Simulation summary

1. In2Te3, sheet, two layers, parallel, Te over Te: PBE+D3(BJ) work function 5.3 eV
2. NbOS, two-dimensional crystal, bilayer, parallel stacking, O above a hollow site: PBE (remark: doubtful) work function 6.0 eV
3. tantalum sulfide (TaS₂), two-dimensional crystal, bilayer, 180° twist, S on top of S: r²SCAN+D3(BJ) work function 5.1 eV
4. ZrSeTe, two-dimensional crystal: LDA+SOC work function 5.1 eV
5. HfSeTe, two-dimensional crystal, parallel bilayer, Te-on-Te stacking: PBE+D3(BJ) (remark: doubtful) work function 4.8 eV
6. TaSSe, two-dimensional crystal: r²SCAN (remark: doubtful) work function 5.8 eV
7. TlGaSeTe, two-dimensional crystal, bilayer, 180° twist, Te above a hollow site: LDA (remark: doubtful) work function 4.7 eV
8. GeSe₂, two-dimensional crystal, two stacked monolayers, same orientation, selenium above deeper-lying selenium: PBE+D3(BJ) work function 5.5 eV
9. NbSSe, two-dimensional crystal, bilayer, 180° twist, Se above a hollow site: PBE+D3(BJ) (remark: doubtful) work function 5.9 eV
10. GeSb2Se4, sheet, two layers, parallel, Se over a deeper Se: LDA (remark: doubtful) work function 5.7 eV
11. HfSTe, sheet, two layers, turned 180°, S over Hf: LDA work function 5.6 eV
12. C, two-dimensional crystal: PBEsol (remark: doubtful) work function 4.3 eV